Calculated properties

## HfN₂Zn [R3̄m]
PBEsol results
c13: 104.0 GPa
c33: 326.7 GPa
c44: 21.30 GPa
isotropic Poisson ratio (VRH): 0.385

## GaBP2 [P-4m2], +0.5% uniaxial strain along [001]
optPBE-vdW results
V/N: 16.1 Å³ per atom

## PRu₂SiSr [I4mm]
r2SCAN results
electronic DOS in a window of about ±0.4 eV centered on the Fermi energy: 0.420 states/eV per atom

## PdPtRhSc [Pmmm]
MACE-MPA-0 (machine-learned potential) results
lowest q = 0 optical phonon frequency ν_opt (minus sign if imaginary): 107.8 cm⁻¹

## Hf₂PtSe₃Te₃ [Cm]
HSE06+D3(BJ) results
calculated band gap: 0.68 eV

## Ni6Ga4AlSn [I4/mmm]
vdW-DF2 results
remark: doubtful: it includes the strain energy of another functional's geometry
formation enthalpy: 0.02 eV atom⁻¹

## CdHg₂Se₆Zn₃ [P1]
r2SCAN results
formation enthalpy: -0.62 eV atom⁻¹

## AlGa₂N₂Sb [Cm]
PBEsol results
lowest q = 0 optical phonon frequency ν_opt (minus sign if imaginary): 76.17 cm⁻¹

## Ba₂HfO₆Pt [Fm3̄m]
r2SCAN results
remark: without LO-TO splitting
highest Γ-point phonon frequency: 797 cm⁻¹

## H₆IrPbRb [P3m1]
r2SCAN results
εs: 20.0

## AsBaCaF [P4/nmm]
HSE06 results
calculated band gap: 2.15 eV

## S₄SnSr₃ [Pmm2], at 6 GPa
HSE06 results
V/N: 24.5 Å³ per atom